First-principles data

[DFT-PBEsol] orthorhombic CsO2Cl (Cmcm, orthorhombic), +3% (100) biaxial strain: theoretical energy gap = 2.31 eV